Simulation summary

O-vacancy–2F complex near the interface of a HfO2 overlayer on GaN(0001), a-HfO2/GaN(0001) Ga-face, interface 1, 0.8 Å into the a-HfO2 / HSE06 (remark: one site in one model; includes a wider rearrangement of the stack; a lower structure may be missing; not checked against measurements) / binding energy (positive if bound) relative to 2 separate atoms of interstitial F 4.2 Å into the amorphous HfO2 (Fermi level at the VBM of GaN): 3.08 eV / binding energy (positive if bound) relative to 2 separate atoms of interstitial F 4.2 Å into the amorphous HfO2 (Fermi level at mid-gap of GaN): 3.08 eV